Crystal  Space group  Case  Method  Remark  Result  observed
Al₃In₃P₂N₃Sb  Pmm2, No. 25  (100) in-plane biaxial strain of +0.5%  PBEsol  -  density of states within about 0.4 eV of the Fermi level 0.260 states/eV per atom; energy relative to the unstrained cell 0.289 meV/atom; mean in-plane stress, positive in tension 0.695 GPa  -
Pd3TeSSe4  P3m1  -  rev-vdW-DF2  -  density of states within about 0.2 eV of the Fermi level 0.449 states/eV per atom  -
Ga₃Al₃Sb₂PAs₃  Cm, No. 8  uniaxial strain ε = +3% along [100]  evGW0@PBEsol  -  computed smallest direct gap 1.597 eV  -
D019 Ti₃Sn  P6₃/mmc, No. 194  -  PET-MAD-S 1.6 (machine-learned potential)  -  volume 18.0 Å³ per atom  -
WCrNi  Imma, No. 74  -  PET-OMat-S (machine-learned potential)  -  formation energy 0.05 eV per atom  -
ScSb  P6₃/mmc, No. 194  starting model isostructural with NiAs  SevenNet-0 (machine-learned potential)  -  bulk modulus 56 GPa  ScSb (Fm-3m): bulk modulus = 58 GPa
K₅CuAs₂  R-3m, No. 166  -  HSE06  -  electron effective mass 0.21 electron masses  -
BaCo₃Cu₂  P6/mmm, No. 191  -  MACE-MPA-0 (machine-learned potential)  -  elastic constant C44 45.37 GPa; Poisson's ratio (Hill average) 0.341; longitudinal speed of sound in a polycrystal 4.269 km/s; transverse speed of sound in a polycrystal 2.095 km/s; elastic Debye temperature 277.2 K  -
Ba₂LaTaO₆  P2₁/c, No. 14  applied [001]–[010] shear of +4.5%  MACE-MPA-0 (machine-learned potential)  -  energy relative to the unstrained cell 3.855 meV/atom; shear stress 1.799 GPa  -
Hf₅MoCo₄  P4/mmm, No. 123  applied [100]–[001] shear of +4.5%  r²SCAN+rVV10  -  density of states within about 0.2 eV of the Fermi level 0.576 states/eV per atom; spin polarisation near the Fermi level 31.32 %; largest spin moment on one atom 1.415 μB  -
Fe3In  Fm-3m  -  SevenNet-l3i5 (machine-learned potential)  -  formation energy 0.18 eV per atom  -
CdHg₄SeTe₄  Imm2, No. 44  (001) in-plane biaxial strain of -1%  r2SCAN  -  computed band gap 0.00 eV  -
BeMnO2  I-42d  -  PBEsol+DMFT  not the ground state  largest lasting moment of a d shell in the paramagnet 4.813 μB; largest instantaneous moment of a d shell 4.832 μB  -
Ba₂CaS₃  P-3m1, No. 164  -  SevenNet-0 (machine-learned potential)  -  elastic constant C44 29.61 GPa; Poisson's ratio (Hill average) 0.283; longitudinal speed of sound in a polycrystal 4.431 km/s; transverse speed of sound in a polycrystal 2.437 km/s; elastic Debye temperature 260.7 K  -
HfPdAg  I4mm  -1% uniaxial strain along [110]  vdW-DF2  -  density of states within about 0.2 eV of the Fermi level 0.464 states/eV per atom; mean Fermi velocity 4.755 10⁵ m/s; energy relative to the unstrained cell 1.053 meV/atom; uniaxial stress, positive in tension -1.744 GPa  -
V₂MoGe  Ama2, No. 40  -  SevenNet-0 (machine-learned potential)  without LO-TO splitting  highest zone-center phonon 243 cm⁻¹  -
Ga4SbAs3  P63mc  -  r2SCAN  -  density 5.358 g/cm³; mean distance to the nearest neighbour 2.482 Å; lattice constant a 8.157 Å; lattice constant c 6.727 Å; mean distance from the As site to its 4 nearest neighbours 2.471 Å  -
Sn₃As₂Se₆  P-3, No. 147  -  LAK  doubtful: it includes the strain energy of another functional's geometry  formation energy -0.18 eV per atom  -
SbPTe  P4/nmm, No. 129  -  r2SCAN  doubtful: it includes the strain energy of another functional's geometry  formation energy 0.34 eV per atom  -
Pd₄Si  P4/nmm, No. 129  -  r2SCAN  -  computed band gap 0.00 eV  -
Ca₄Bi₄O₈IBr₃  Cm, No. 8  (010) in-plane biaxial strain of -1.5%  HSE06  -  computed smallest direct gap 4.340 eV  -
KZrS₂  R-3m, No. 166  -  r2SCAN  -  density of states within about 0.2 eV of the Fermi level 0.450 states/eV per atom; mean Fermi velocity 4.710 10⁵ m/s; shear modulus (Hill average) 38.64 GPa; Young's modulus (Hill average) 95.77 GPa; elastic constant C11 119.6 GPa; elastic constant C12 30.88 GPa  -
Co₃Si  P6₃/mmc, No. 194  uniaxial strain ε = +3% along [1-100]  PBEsol  -  computed band gap 0.00 eV  unstrained Co3Si (phase not stated): band gap = 0 eV (metallic, no gap)
Pb5SSe2Te2  R-3m  R-3m order with 29% unlike pairs  r2SCAN  -  lattice constant a 4.441 Å; lattice constant c 54.30 Å; density 7.956 g/cm³; mean distance to the nearest neighbour 3.116 Å  -
PtMo₂Se₂Te₄  P-6m2, No. 187  (0001) in-plane biaxial strain of -2%  HSE06  -  computed band gap 0.00 eV  -
Nb₂VN₃  I4/mmm, No. 139  -  PBEsol  -  density of states within about 0.2 eV of the Fermi level 0.618 states/eV per atom; spin polarisation near the Fermi level 11.52 %; largest spin moment on one atom 0.667 μB  -
Ca3In2O6  I4/mmm  at 6 GPa  r²SCAN+D4  -  volume 13.7 Å³ per atom  -
Y3PbC  Pm-3m  +1.6% biaxial strain in the (110) plane  r2SCAN  -  density of states within about 0.2 eV of the Fermi level 0.471 states/eV per atom; energy relative to the unstrained cell 6.682 meV/atom; mean in-plane stress, positive in tension 2.816 GPa  -
Nb  Fd-3m, No. 227  -  PBEsol  -  computed band gap 0.00 eV  Nb (phase not stated): band gap = 0 eV (a metal, no gap)
Cs4RbAuO2Te  P4/mmm  -  TASK  doubtful  hole mass (harmonic mean over directions) 2.129 m_e  -
C₄H₇BrINS₂  Cc, No. 9  uniaxial strain ε = -1.5% along [100]  M08-HX  -  computed band gap 5.97 eV  -
zinc-blende Si₀.₅Sn₀.₅  -  (111) in-plane biaxial strain of +1.5%  HSE06  -  electron effective mass 0.14 electron masses  -